DFT results

With optPBE-vdW, we obtain for MgBrAt (space group C2/m) a theoretical E_g (direct) of 2.710 eV.
With PBEsol, we obtain for MgScCu2 (space group Fm-3m) a bulk modulus B of 89 GPa.
Calculations on KRhSe2 (space group R3m) with LDA (remark: doubtful: it includes the strain energy of another functional's geometry) yield a ΔH_f of -0.74 eV/atom.
Calculations on Sc replacing Hf in HfPtAl (space group P-62c) (site fraction 1/12) with HSE06 yield a DOS within ~0.4 eV of E_F of 0.297 states/eV per atom.
Calculations on Cd replacing Ga (site 4 of 4) in InGa4Al3Sb8 (space group R3m) (site fraction 1/16) with r2SCAN yield a substitution energy E_sub of 0.69 eV.
Calculations on BiSb5Te8 (space group Immm) with HSE06 yield a DOS within ~0.4 eV of E_F of 0.332 states/eV per atom and a formation energy referenced to the Cmmm phases of Bi3Te4 and Sb3Te4 of -3.989 meV per atom.
Calculations on Sr3CaS2Cl4 (space group Pm) with PET-OMat-S+D3(BJ) (machine-learned potential) yield a bulk modulus B of 24 GPa.
With PET-OMat-S (machine-learned potential), we obtain for KCuS (space group Pnma) a volume per atom of 29.9 Å³/atom.
With r2SCAN, we obtain for a neutral Nb-on-Sb antisite in GeNb2SiSb2 (space group P-4m2) (24-atom cell) an average outward displacement of the defect's nearest neighbors of -0.037 Å and a maximum atomic displacement in the host lattice of 0.065 Å.
With r2SCANh, we obtain for Sr4PSbI2 (space group P2/m) a theoretical widest DOS gap near the Fermi level E_F of 1.871 eV and a theoretical occupied-unoccupied gap of 1.871 eV.
Calculations on Li replacing Au (site 2 of 3) in La2Au4AgGa3 (space group C222) (site fraction 1/12) with r2SCAN yield a substitution energy E_sub of 0.31 eV.
With PBEsol, we obtain for LaRhGeO (space group P4/nmm) a ΔH_f of -1.95 eV/atom.
Calculations on TaTi7N4 (space group C2/m) (dopants on mutually distant sites) with mBEEF yield a DOS within ~0.4 eV of E_F of 0.470 states/eV per atom.
Calculations on the (110) surface plane of SrPtO3 (space group Cmcm) (thickness t = 6.1 Å) with HSE06 yield an EA of 3.88 eV.
Calculations on the (10-10) surface plane of Ti3Nb3Ge2Si (space group P-62m) (thickness t = 17.7 Å) with r2SCAN yield a surface energy σ of 2.29 J/m2.
Calculations on Cu replacing Pt in ZrCoPt2 (space group P4/mmm) (site fraction 1/16) with r2SCAN yield an a of 3.909 Å, a cell parameter along the c axis of 3.971 Å, an avg. dopant–NN distance (12 neighbors) of 2.761 Å and a per-atom volume change ΔV/V_0 of -0.702 %.
Calculations on Ni5Cu6 (space group C2/m) with HSE06 yield a DOS within ~0.4 eV of E_F of 0.454 states/eV per atom.
Calculations on the neutral Ge vacancy (9-fold site) in LaRh6Ge4 (space group P-6m2) (33-atom simulation cell) with HISS yield a DOS within ~0.4 eV of E_F of 0.341 states/eV per atom.
Calculations on Cr replacing Mn in MnGa4 (space group R-3m) (site fraction 1/6) with r2SCAN yield a DOS within ~0.4 eV of E_F of 0.244 states/eV per atom, a spin polarization P close to the Fermi level of -1.21 %, a net spin magnetic moment per cell of 0.398 μB and a max. atomic spin moment m_s of 1.904 μB.
With PBEsol, we obtain for the (11-20) surface plane of La2Pt2SbP (space group P3m1) (thickness t = 6.6 Å) a surface energy σ of 1.16 J/m2.
Calculations on Li replacing Ta in rhombohedral Ba2BiTaO6 (site fraction 1/4) with r2SCAN yield an a of 6.007 Å, a cell parameter along the c axis of 14.66 Å, an avg. dopant–NN distance (6 neighbors) of 2.156 Å and a per-atom volume change ΔV/V_0 of -3.207 %.
With r2SCAN+SOC, we obtain for the (0001) surface plane of La2Pd6P (space group R-3m) (thickness t = 5.7 Å) a theoretical band-gap energy of 0.00 eV.
With HSE03, we obtain for ordered Hf0.5Zr0.5V2 (space group F-43m) a DOS within ~0.4 eV of E_F of 1.687 states/eV per atom.
Calculations on neutral antisite Sb on the Hf sublattice in HfSb2 (hafnium diantimonide) (space group P4/nmm) (24-atom cell, Sb-rich growth conditions) with HSE06 (remark: doubtful: it includes the strain energy of another functional's geometry) yield a formation energy of 1.20 eV.